{"compound": "AuV13Mo14O77", "space_group": "R3", "method": "r2SCAN+rVV10", "volume [Å³/atom]": 14}
{"compound": "La16Ni7VO24F16", "space_group": "P1", "method": "r2SCAN+U", "volume [Å³/atom]": 14}
{"compound": "Li24V8O31(O2)", "space_group": "Cm", "method": "DFT (r2SCAN)", "volume [Å³/atom]": 10}
{"compound": "Y3Ni", "space_group": "C2/m", "method": "DFT (r2SCAN)", "volume [Å³/atom]": 27}